| crystal | symmetry | case | functional | result |
|---|---|---|---|---|
| monoclinic Ba2O6YZr | C2/m | biaxially strained by +1.2% in the (001) plane | HSE06 | density of states within about 0.2 eV of the Fermi level 0.677 states/eV per atom; energy relative to the unstrained cell 2.443 meV/atom; mean in-plane stress, positive in tension 2.214 GPa |
| tetragonal Al2Co2Ti | I4/mmm | - | r²SCAN-L | density of states within about 0.2 eV of the Fermi level 0.774 states/eV per atom; spin polarisation near the Fermi level -21.19 %; largest spin moment on one atom 1.394 μB |
| tetragonal MgRhRuZr | P4mm | - | PBEsol | density of states within about 0.2 eV of the Fermi level 0.423 states/eV per atom; mean Fermi velocity 5.338 10⁵ m/s; shear modulus (Hill average) 71.64 GPa; Young's modulus (Hill average) 186.1 GPa; elastic constant C11 272.2 GPa; elastic constant C12 114.7 GPa |
| tetragonal Ag3BaLu2 | P4/mmm | - | PBEsol | density of states within about 0.2 eV of the Fermi level 0.597 states/eV per atom; Drude plasma energy (mean over directions) 4.579 eV; Drude plasma energy (in the basal plane) 5.210 eV; Drude plasma energy (along c) 2.933 eV; resistivity times mean free path, ρλ (mean over directions) 13.76 10⁻¹⁶ Ω m²; resistivity times mean free path, ρλ (in the basal plane) 11.09 10⁻¹⁶ Ω m² |
| FeB-type SiTi | - | biaxially strained by -1% in the (001) plane | LAK | density of states within about 0.2 eV of the Fermi level 0.268 states/eV per atom |
| monoclinic Au3Pt | C2/m | biaxially strained by -1.2% in the (001) plane | r2SCAN | density of states within about 0.2 eV of the Fermi level 0.368 states/eV per atom; mean Fermi velocity 8.340 10⁵ m/s; energy relative to the unstrained cell 1.419 meV/atom; mean in-plane stress, positive in tension -1.114 GPa |
| hexagonal BPt | P6_3/mmc | - | vdW-DF3-opt1 | density of states within about 0.2 eV of the Fermi level 0.469 states/eV per atom; mean Fermi velocity 5.555 10⁵ m/s |
| trigonal CGe4Pb | P3m1 | - | r2SCAN | density of states within about 0.2 eV of the Fermi level 0.236 states/eV per atom |
| rhombohedral MoNiO3 | R-3 | biaxially strained by +1% in the (0001) plane | r²SCAN+rVV10 | density of states within about 0.2 eV of the Fermi level 0.318 states/eV per atom; spin polarisation near the Fermi level 71.60 %; largest spin moment on one atom 1.488 μB; energy relative to the unstrained cell 1.995 meV/atom; mean in-plane stress, positive in tension 2.994 GPa |
| tetragonal Co2RuW | I-4m2 | - | HSE12s | density of states within about 0.2 eV of the Fermi level 0.526 states/eV per atom; spin polarisation near the Fermi level -21.81 %; largest spin moment on one atom 2.502 μB |
| orthorhombic MoNiPtTi | Pmmm | constrained to the VMoPtNi lattice | HSE06 | density of states within about 0.2 eV of the Fermi level 0.440 states/eV per atom; spin polarisation near the Fermi level -6.02 %; largest spin moment on one atom 0.499 μB |
| monoclinic Fe2MnNi3 | P2/m | - | rVV10+SOC | density of states within about 0.2 eV of the Fermi level 1.037 states/eV per atom; largest spin moment on one atom 2.376 μB; largest orbital moment on one atom, in size 0.044 μB |